First-principles data

Q: What does rev-vdW-DF2 give for CH3N(CH2)NH2 adsorbed on W(110)?
A: The minimum adsorbate–surface C–W distance is 2.29 angstrom, the minimum adsorbate–surface H–W distance is 2.13 angstrom, the minimum adsorbate–surface N–W distance is 2.27 angstrom, the longest carbon-nitrogen bond length in the adsorbate is 1.50 angstrom and the d_N–N of the adsorbed species is 1.46 angstrom.